Simulation summary

According to HSE06, SnPb5O8 (P-1) (remark: doubtful: it includes the strain energy of another functional's geometry) has a heat of formation of -1.2 eV/atom.

According to PBEsol, La5FeAg2 (Pbam) has a heat of formation of -0.1 eV/atom.

At the r2SCAN level, TaIr8 (I4/mmm) shows a heat of formation of -0.3 eV/atom.

According to r2SCAN, CaScZnGa (F-43m) has a heat of formation of -0.4 eV/atom.

At the r2SCAN level, ordered Si0.5Sn0.375Ge0.125 (P-43m) shows a heat of formation of 0.1 eV/atom.

According to HSE06, Ga4Al2N3AsP2 (R3) (remark: doubtful: it includes the strain energy of another functional's geometry) has a heat of formation of -0.4 eV/atom.

At the PBEsol level, marcasite-type NiAs2 shows a heat of formation of -0.3 eV/atom.

At the PET-OMat-S (machine-learned potential) level, ordered InGaS2.5Se0.5 (C2) shows a heat of formation of -0.5 eV/atom.

According to PBEsol, V3Rh2Pt (P4/mmm) has a heat of formation of -0.4 eV/atom.

At the PBEsol level, Mn5Si (P-62m) shows a heat of formation of -0.2 eV/atom.

According to SCAN+rVV10, Ca2YZn3 (P4/mmm) (remark: doubtful: it includes the strain energy of another functional's geometry) has a heat of formation of -0.3 eV/atom.

At the TM level, CuCoS2 (R-3m) (remark: doubtful: it includes the strain energy of another functional's geometry) shows a heat of formation of -0.3 eV/atom.

At the LDA level, Ni4MnFe3 (I4/mmm) shows a heat of formation of 0.0 eV/atom.

At the r2SCAN+rVV10 level, Mn3FeB2C2 (Pm) shows a heat of formation of -0.1 eV/atom.

According to PBEsol, Ca2HfIr3 (P63/mmc) has a heat of formation of -0.6 eV/atom.

According to PBEsol, MgIrP (P21/c) has a heat of formation of -0.6 eV/atom.